At the PBE0 level, Rb$_2$PoF$_6$ (Fm-3m) shows a computed band gap of 7.0 eV.
According to HSE06 hybrid DFT, SiH$_2$Cl$_2$ (Cmcm) has a computed band gap of 6.8 eV.
According to r2SCAN meta-GGA, RbUF$_4$ (Pbcm) has a computed band gap of 1.0 eV.
At the DD-RSH-CAM with spin-orbit coupling level, LuMg$_2$TaN$_4$ (P2/c) shows a computed band gap of 1.9 eV.
According to HSE06 hybrid DFT, Sr$_2$Bi$_2$Sn$_3$I$_{10}$ (R3m) has a computed band gap of 0.4 eV.
At the r2SCAN+rVV10 level, BaMnBeAs$_2$ (P4/nmm) shows a computed band gap of 0.3 eV.
According to HSE06 hybrid DFT, Ba$_5$OTe$_4$ (P4/nmm) has a computed band gap of 2.4 eV.
At the r2SCAN meta-GGA level, KHBPO$_5$ (P1) shows a computed band gap of 7.0 eV.